Simulation summary

Task: estimate the r²SCAN result for a (101)-oriented CuMg$_{2}$AlSe$_{4}$ surface [I-42m] (top layer a half layer of Cu, then Se, from the bulk band edges).
Answer: ionization energy 5.43 eV

Task: estimate the HSE result for a (01-1)-oriented Na$_{2}$Cu$_{2}$Si$_{4}$O$_{11}$ surface [P-1] (top layer Cu, then NaO, from the bulk band edges).
Answer: ionization energy 7.09 eV

Q: What does HSE give for a (0001)-oriented beta-MoSi$_{2}$ surface (top layer MoSi$_{2}$, then MoSi$_{2}$, from the bulk band edges)?
A: The ionization energy is 3.82 eV.

Task: estimate the r²SCAN result for the (101) surface of BaCu2S2 [I4/mmm] (ending in S over Cu).
Answer: surface energy per unit area 0.62 J/m²

Q: What does HSE give for an indium-on-bismuth antisite in Bi$_{3}$In$_{5}$S$_{12}$ [C2/m] (Wyckoff 4i, at 0.45 0 0.29 in direct coordinates) (remark: further charges may be stable)?
A: The trap level E$_{t}$ − E$_{v}$ (2-/0) is 1.70 eV and the trap depth E$_{c}$ − E$_{t}$ (2-/0) is 0.40 eV.

Q: What does r²SCAN give for the (001) surface of LiNbWO6 [P-421m] (ending in Li over 2 O)?
A: The surface energy per unit area is 0.30 J/m².

Q: What does HSE give for the (10-11) surface of Sc3GaO6 [R-3] (ending in half a plane of Sc over O and ScO2, from the bulk band edges)?
A: The conduction band minimum below the vacuum level is 0.44 eV.

Q: What does r2SCAN+rVV10 with HSE06 band edges give for N on O's site in ZnMoTeO6 [P21212] (site 4c at 0.24 0.18 0.21) (remark: further charges may be stable)?
A: The trap level E$_{t}$ − E$_{v}$ (+/3+) is 1.12 eV, the trap depth E$_{c}$ − E$_{t}$ (+/3+) is 3.01 eV, the trap level E$_{t}$ − E$_{v}$ (0/+) is 1.26 eV, the trap depth E$_{c}$ − E$_{t}$ (0/+) is 2.87 eV, the trap level E$_{t}$ − E$_{v}$ (-/0) is 1.33 eV and the trap depth E$_{c}$ − E$_{t}$ (-/0) is 2.80 eV.